DFT results

crystal	space group	functional	remark	result
Ba2BiCoO5	P-1	r²SCAN+U	-	largest atomic magnetic moment 2.71 μ_B; magnetization 0.00 T; energy of the lowest non-ferromagnetic order relative to the ferromagnetic state -7 meV per magnetic atom
TeSO	P-1	r²SCAN+rVV10	-	ΔE_f -0.56 eV/atom
Zr6Ta2NbC2N7	P63mc	r²SCAN	-	cohesive energy 7.42 eV/atom; electronic density of states at the Fermi level N(E_F) 0.223 per eV per atom
W7Ge3	P21/m	r²SCAN	-	total magnetic moment per atom 0.00 Bohr magnetons per atom
BaSrCa2Si2(012) slab	Pmn21	r²SCAN	may be polar	surface energy per unit area 0.74 J/m2
SrFe5P3(021) slab	Cmcm	r²SCAN	-	vacuum work function 3.42 eV
Sr3V2MoGe3	Pmmn	r²SCAN	-	total magnetic moment per atom 0.00 Bohr magnetons per atom
MoAgAsS	P-3m1	r²SCAN+rVV10	-	total magnetic moment per atom 0.00 Bohr magnetons per atom
Li10Fe6V(PO4)8	P1	r²SCAN+U	-	formation energy with respect to competing phases 20 meV/atom
BiI2F	P-3m1	r²SCAN+rVV10	-	crystal density 6.87 g/cc; formation energy with respect to competing phases 192 meV/atom; cohesive energy 2.63 eV/atom
Y2CoSe2F4	Pm	r²SCAN+rVV10	-	total magnetic moment per atom 0.00 Bohr magnetons per atom
TaSe	P21/m	r²SCAN+rVV10	-	ΔE_f -0.73 eV/atom
Bi4OTe3IF3	Cm	r²SCAN+rVV10	-	total magnetic moment per atom 0.00 Bohr magnetons per atom
NiCu2	Immm	r²SCAN	-	volume 11.0 Å^3/atom
ScAl3O6	Ia-3	r²SCAN	-	crystal density 3.86 g/cc; formation energy with respect to competing phases 117 meV/atom; cohesive energy 6.51 eV/atom
Sr2ZnGeS5	P21/c	r²SCAN+rVV10	-	crystal density 3.64 g/cc; formation energy with respect to competing phases 11 meV/atom; cohesive energy 4.27 eV/atom